Simulation summary

Crystal	Space group	System	Functional	Remark	Result
tetragonal moly disilicide (MoSi2)	No. 139	random substitution of silicon by molybdenum, 12.2 per 100 lattice sites, or 18% of the Si sites, begun with parallel moments	GGA-PBEsol	run without spin, though such a defect may be magnetic; a cell changed shape, which a film might not allow; relaxed without spin	density of states at the Fermi level 0.36 states/(eV atom)
amorphous Ru35Nb65	-	melt-quenched	GGA-PBEsol	not fully relaxed; a learned potential made the glass	N(EF) 0.96 states/(eV atom)
trigonal Pd2Al3	No. 164	unsupported Ø 1.03 nm nanowire with [10-10] axial orientation, made, 38 atoms per repeat, as Al22Pd16	r2SCAN meta-GGA	-	density of states at the Fermi level 0.298 states/(eV atom)
Ir	Fm-3m	randomly placed V atoms on Ir sites, 2.9 per 100 lattice sites	GGA-PBEsol	-	density of states at the Fermi level 0.89 states/(eV atom)
tetragonal titanium monoaluminide (TiAl)	No. 123	freestanding 2.31-nm-thick (111)-oriented thin film, indices of the four-atom cell, 10 atomic layers	PBEsol on rescaled r2SCAN geometries	a lower magnetic state may have been missed; functionals differ widely on its moments	density of states at the Fermi level 0.946 states/(eV atom)
MoP	P-6m2	free-standing 3.02 nm thick (0001) film, 19 atomic layers, both faces Mo-terminated, with 5.5 F atoms/nm² adsorbed in an ordered layer on the top face	PBEsol on rescaled r2SCAN geometries	-	DOS(EF) normalised by the number of atoms in the conductor 0.572 states/(eV atom)
tetragonal copper dialuminide (CuAl2)	No. 140	random substitution of copper by rhenium, 2.9 per 100 lattice sites, or 9% of the Cu sites	r2SCAN on PBEsol geometries	-	density of states at the Fermi level 0.33 states/(eV atom)
cubic nickel monoaluminide (NiAl)	No. 221	random substitution of nickel by rhenium, 2.8 per 100 lattice sites, or 6% of the Ni sites	r2SCAN on PBEsol geometries	-	density of states at the Fermi level 0.40 states/(eV atom)